Computed values

Within r2SCAN-D4//ωB97X-D3(BJ), the gas-phase ion-pair formation e⁻ + Ru(vtms)(CO)3 → Ru(CO)3⁻ + SiMe3(vinyl)⁺ + e⁻ (vtms: vinyltrimethylsilane) (remark: not checked against measurements) is found to have a thermochemical threshold at 0 K of 8.55 eV.